Relaxed structures from a DFT study of these cases:
- a C dangling bond (backed by three Si) with added SH near the interface of Al2O3 on 4H-SiC(0001)
- a C dangling bond (backed by three Si) near the interface of Al2O3 on 4H-SiC(0001)

They can include metastable forms and reference structures, such as a clean host or a free molecule. Learned potentials proposed many of the starting structures, and made any amorphous part.

A periodic cell (Al50C75H4O81Si75), relaxed in r2SCAN:
285
Lattice="11.0974 0 0 -0.4268 11.0892 0 0.2194 0.2714 24.2736" pbc="T T T"
C 8.166 0.798 0.131
C 3.396 7.527 0.13
C 7.313 3.754 0.203
C 4.288 4.455 0.191
C 6.474 6.671 0.193
C 8.689 8.926 0.242
C 5.577 9.643 0.15
C 2.6 10.511 0.216
C 0.013 0.136 0.28
C 5.174 1.535 0.318
C 10.303 3.081 0.256
C 0.424 8.185 0.299
C 2.213 2.353 0.368
C 1.264 5.231 0.358
C 9.446 5.991 0.422
Si 4.723 6.217 0.716
Si 6.477 0.274 0.793
Si 8.589 2.516 0.801
Si 5.609 3.281 0.847
Si 1.709 7.007 0.848
Si 6.883 8.418 0.755
Si 3.897 9.216 0.814
Si 0.869 9.932 0.808
Si 0.454 1.852 0.897
Si 7.714 5.462 0.884
Si 8.987 10.696 0.876
Si 3.486 1.081 0.97
Si 2.628 4.064 0.99
Si 9.891 7.701 1.017
Si 10.683 4.745 1.053
C 6.454 0.301 2.719
C 8.583 2.527 2.732
C 5.594 3.279 2.749
C 4.718 6.246 2.674
C 6.896 8.449 2.691
C 3.87 9.205 2.718
C 0.898 9.952 2.731
C 3.461 1.072 2.816
C 0.483 1.821 2.788
C 2.605 4.04 2.839
C 7.718 5.483 2.776
C 1.748 6.971 2.758
C 9.002 10.672 2.768
C 10.702 4.753 2.883
C 9.861 7.714 2.857
Si 5.168 7.962 3.328
Si 1.746 0.57 3.408
Si 9.857 1.311 3.395
Si 6.877 2.031 3.366
Si 3.901 2.799 3.426
Si 8.98 4.244 3.429
Si 6.003 5.011 3.371
Si 3.04 5.772 3.405
Si 8.14 7.214 3.405
Si 2.171 8.707 3.374
Si 10.291 9.455 3.408
Si 7.298 10.168 3.375
Si 4.327 10.911 3.386
Si 0.899 3.526 3.461
Si 0.052 6.487 3.454
C 1.75 0.562 5.301
C 9.86 1.308 5.296
C 6.87 2.034 5.276
C 3.891 2.785 5.311
C 0.902 3.519 5.336
C 8.994 4.253 5.317
C 6.007 5.007 5.277
C 3.037 5.751 5.302
C 0.05 6.48 5.332
C 8.144 7.219 5.298
C 5.165 7.959 5.252
C 2.177 8.698 5.282
C 10.293 9.448 5.3
C 7.298 10.167 5.279
C 4.314 10.909 5.284
Si 6.447 0.307 5.91
Si 3.461 1.052 5.918
Si 0.472 1.79 5.935
Si 8.569 2.527 5.926
Si 5.602 3.277 5.913
Si 2.613 4.021 5.934
Si 10.71 4.749 5.943
Si 7.716 5.494 5.92
Si 4.742 6.241 5.916
Si 1.757 6.975 5.936
Si 9.857 7.719 5.923
Si 6.864 8.449 5.916
Si 3.887 9.185 5.91
Si 0.903 9.925 5.926
Si 9.003 10.67 5.918
C 6.438 0.302 7.803
C 3.461 1.05 7.807
C 0.477 1.783 7.821
C 8.567 2.524 7.817
C 5.606 3.277 7.805
C 2.612 4.011 7.821
C 10.711 4.743 7.827
C 7.728 5.496 7.804
C 4.744 6.236 7.811
C 1.756 6.961 7.825
C 9.859 7.716 7.804
C 6.863 8.445 7.809
C 3.882 9.184 7.815
C 0.906 9.913 7.816
C 9.001 10.667 7.807
Si 8.133 0.794 8.445
Si 5.171 1.546 8.428
Si 2.189 2.283 8.445
Si 10.279 3.007 8.44
Si 4.324 4.507 8.436
Si 9.434 5.995 8.443
Si 8.571 8.939 8.442
Si 10.719 11.139 8.439
Si 7.309 3.785 8.45
Si 1.326 5.233 8.456
Si 6.453 6.718 8.456
Si 3.46 7.46 8.456
Si 0.469 8.186 8.453
Si 5.588 9.669 8.464
Si 2.606 10.421 8.457
C 8.11 0.783 10.349
C 5.171 1.555 10.307
C 10.267 2.989 10.324
C 4.327 4.495 10.332
C 9.451 6.006 10.316
C 6.461 6.708 10.346
C 8.568 8.942 10.325
C 10.723 11.12 10.327
C 2.196 2.285 10.357
C 7.321 3.801 10.364
C 1.325 5.211 10.364
C 3.451 7.451 10.361
C 0.478 8.168 10.353
C 5.576 9.656 10.38
C 2.603 10.43 10.373
Si 0.474 1.766 10.909
Si 8.547 2.507 10.903
Si 5.623 3.274 10.913
Si 2.623 4.008 10.942
Si 10.686 4.731 10.943
Si 8.993 10.659 10.917
Si 6.393 0.293 10.999
Si 3.481 1.073 10.972
Si 7.781 5.542 11.031
Si 4.759 6.224 10.95
Si 1.747 6.923 10.971
Si 9.852 7.724 10.965
Si 6.869 8.425 11.009
Si 3.867 9.171 10.979
Si 0.9 9.885 10.972
H 0.519 1.711 12.384
H 4.727 6.194 12.443
O 10.577 4.676 12.527
O 6.153 0.326 12.635
O 8.415 2.456 12.565
O 5.626 3.207 12.587
O 2.782 4.015 12.621
O 1.836 6.871 12.638
O 9.742 7.891 12.624
O 6.914 8.285 12.61
O 3.727 9.267 12.643
O 0.877 9.678 12.622
O 9.08 10.731 12.558
O 3.62 1.169 12.66
O 7.996 5.69 12.665
Al 4.056 2.937 13.542
Al 4.211 10.844 13.508
Al 9.344 4.102 13.647
Al 8.111 7.401 13.561
Al 2.015 8.474 13.697
Al 10.148 9.428 13.699
Al 9.563 1.032 13.775
Al 6.902 2.372 13.766
Al 2.541 5.416 13.925
O 10.327 2.611 14.104
O 10.441 11.091 14.478
O 7.953 1.023 14.609
O 5.152 1.988 14.646
O 7.74 3.763 14.606
O 8.704 8.874 14.646
O 3.942 4.404 14.704
O 2.705 10.103 14.687
O 2.823 7.07 14.764
O 0.468 8.781 14.809
O 1.259 4.513 14.92
O 1.987 1.583 14.986
O 9.746 5.232 15.028
Al 1.047 10.96 14.972
Al 0.693 2.753 15.055
O 7.591 6.799 15.23
O 5.065 10.592 15.254
Al 7.937 5.128 15.746
Al 6.692 11.219 15.82
Al 0.13 5.459 15.935
Al 4.752 1.29 16.231
Al 8.074 8.352 16.22
Al 3.765 9.618 16.185
Al 4.452 4.339 16.386
Al 2.817 7.128 16.532
O 10.877 2.309 16.587
O 0.92 6.868 16.641
Al 0.337 8.585 16.628
O 0.542 10.553 16.727
O 6.231 4.375 16.753
O 4.505 7.987 16.801
O 6.403 1.399 16.925
O 7.355 10.004 16.889
O 2.289 8.839 17.006
O 4.027 2.716 17.08
O 3.246 5.462 17.231
O 9.627 8.345 17.247
O 3.46 11.1 17.223
O 8.922 5.095 17.329
Al 0.221 0.919 17.548
O 0.382 4.572 17.504
Al 6.835 2.972 17.732
Al 10.029 3.531 17.721
O 7.23 7.431 17.689
O 8.515 2.642 18.131
Al 1.839 10.281 18.143
Al 5.567 7.767 18.219
Al 1.913 4.895 18.315
Al 8.717 6.591 18.299
O 1.774 1.016 18.43
Al 3.28 1.97 18.506
O 9.591 11.174 18.461
O 0.513 8.985 18.724
Al 7.065 10.284 18.674
O 5.464 9.503 18.824
Al 9.81 9.378 18.942
O 10.667 2.545 19.169
O 2.401 3.393 19.179
Al 9.152 1.437 19.422
O 6.172 3.549 19.377
O 7.38 0.775 19.537
O 4.677 1.292 19.476
O 10.063 7.017 19.462
O 1.535 5.969 19.631
O 5.181 6.578 19.573
O 8.102 9.183 19.556
Al 4.327 10.602 19.61
O 8.002 5.7 19.706
O 2.655 10.235 19.717
Al 6.342 5.252 19.942
Al 0.814 7.589 19.858
Al 1.023 2.705 20.116
Al 5.955 2.14 20.48
O 2.632 7.943 20.639
O 10.107 9.71 20.756
Al 9.298 6.2 20.883
O 9.699 1.093 21.136
O 1.602 1.335 21.094
O 0.702 4.022 21.244
Al 4.074 7.127 21.273
O 4.506 10.229 21.338
Al 8.522 9.176 21.385
Al 1.59 5.633 21.455
O 4.509 2.626 21.633
O 0.231 7.07 21.579
Al 2.747 9.54 21.587
Al -0.155 11.15 21.574
O 3.415 5.46 21.654
O 8.295 7.388 21.734
O 7.295 2.341 21.767
O 6.462 5.149 21.784
O 5.645 7.898 21.839
O 9.287 4.701 21.973
O 1.05 9.781 21.977
O 7.289 10.345 21.966
Al 3.063 1.537 22.124
Al 8.398 0.921 22.373
Al 7.664 3.96 22.509
Al 6.82 6.807 22.533
Al 5.716 9.631 22.459
Al 4.022 4.095 22.648
Al 10.848 4.079 22.745
Al 0.076 8.519 22.714
O 3.373 8.053 22.933
O 2.907 11.121 23.015
O 9.438 9.157 23.09
O 11.095 0.673 23.17
O 2.632 2.899 23.172
O 1.121 5.278 23.211
H 5.38 1.79 23.499
H 9.717 6.301 23.606
